compound; symmetry; theory; result
tetragonal BaMg4Ge3; P4/mmm; r²SCAN; "average net Bader charge per Ba atom 1.21 e; average net Bader charge per Mg atom 1.51 e; average net Bader charge per Ge atom -2.42 e"
tetragonal Ti2PdCu; I4/mmm; r²SCAN; "size of the Pd NMR quadrupolar coupling C_Q 88.9 MHz; highest Pd NQR frequency 26.7 MHz; electric field gradient V_zz at Cu -1.94 ×10²¹ V/m²; EFG asymmetry parameter η at the Cu site 0.00; size of the Cu NMR quadrupolar coupling C_Q 10.3 MHz; highest Cu NQR frequency 5.17 MHz"
monoclinic LiPbGdSe3; C2/m; r2SCAN+rVV10; "electric field gradient V_zz at Gd 1.11 ×10²¹ V/m²; EFG asymmetry parameter η at the Gd site 0.31; size of the Gd NMR quadrupolar coupling C_Q 34.1 MHz; highest Gd NQR frequency 17.3 MHz"
NaTl3(SeO4)2; P-3m1; r²SCAN; "electron density-of-states effective mass 1.1 mₑ; electron effective density of states (Nc) at room temperature 3.1e+19 per cm³; energy separation to the next conduction band 0.59 eV; effective hole mass 1.5 mₑ; hole DOS mass m_dh 5.9 mₑ; effective valence band density of states (300 K) 3.6e+20 per cm³"
Rh4GaAs; Pmc21; r²SCAN; "spectral extent of optical hyperbolicity 0.00 eV; mean interband ε″ (800–2500 nm) 48"
CaScGe; P4/nmm; r²SCAN; "CIE L* 72; color coordinate a* 4; CIELAB b* 0.00; chroma (C*_ab) 4"
Mg5SnBr12; C2/m; r2SCAN+rVV10; "Sn 5s orbital occupancy per atom 2.0; centroid of the occupied Sn 5s PDOS (E_VBM = 0) -4.89 eV; Sn 5p orbital occupancy per atom 1.5; Br 4p orbital occupancy per atom 5.6; centroid of the occupied Br 4p PDOS (E_VBM = 0) -2.72 eV"
ScMgHf; P4/nmm; r²SCAN; "real part of the dielectric function at 633 nm -9.0; optical dielectric constant (imaginary part, 633 nm) 21"
tetragonal Ag9Al2Sn; P4/mmm; r²SCAN; "imaginary part of the interband dielectric function at 3 eV 7.5; imaginary part of the interband dielectric function at 5 eV 4.5"
monoclinic KCu2H3Se2O10; C2/m; HSE; calculated E_gap 3.89 eV
triclinic C12H24Ca2N6NiO24; P-1; r2SCAN+U+rVV10; electron effective mass along a direction 11° from [100] 26 mₑ
monoclinic Mo2NiPt8; C2/m; r²SCAN; N(E_F) including spin-orbit coupling 0.86 per eV per atom